{"compound": "near-interface Si dangling bond (3 × N back bonds) with SH added, Si3N4 on polar GaN faces", "system": "5.1 Å into amorphous Si3N4 from interface 2 (N face, (000-1), of GaN)", "method": "HSE06", "remark": "one site in one model; shallow levels aren't counted; a lower structure may be missing; the passivant also bonds to other atoms; its rebonding leaves an atom further out short of a bond; its depth differs with its charge", "lowest-energy charge state with the Fermi level at the GaN valence band edge [e]": 2, "stable charge state for the Fermi level at the GaN conduction band minimum [e]": 0.00}